Computed values

TaMoS4 (P-6m2), Bi_Mo, site fraction 1/4 by PBE+D3(BJ) => density of states within about 0.4 eV of the Fermi level 0.482 states/eV per atom
CrB-type calcium monosilicide (Cmcm) by DFT-PBE (remark: doubtful: the average over energy may be far from the value at the Fermi level itself, and can even change the other way) => density of states within about 0.4 eV of the Fermi level 0.417 states/eV per atom